DFT results

[Ru(C$_{3}$H$_{4}$N$_{2}$)$_{2}$(H$_{2}$O)$_{4}$]²⁺ in aqueous solution, octahedral, singlet, ligand bound by 2 ring N, protonated at ring N ×2; ligand, in any protonation state: pyrazole / B3LYP-D4/C-PCM with 12 explicit outer waters / mean bond length from Ru to the ligand's ring N 2.030 Å / mean bond length from Ru to water 2.164 Å / number of hydrogen bonds donated to the outer waters 10 / number of hydrogen bonds accepted from the outer waters 3